Calculated properties

Formula	Space group	Case	Theory	Strain normal to the (0001) plane [%]
Hf2ZrNbS8	P-3m1	biaxial ε_∥ = -2%, (0001) plane	PBE+D3(BJ)	0.634
ZrRuN2	R-3m	biaxial ε_∥ = +2%, (0001) plane	PBE	-1.544
Ta2Nb2MoC5	R-3m	biaxial ε_∥ = +1%, (0001) plane	PBE	-0.763
rhombohedral bismuth ferrite	-	biaxial ε_∥ = +3.6%, (0001) plane	PBEsol	-2.664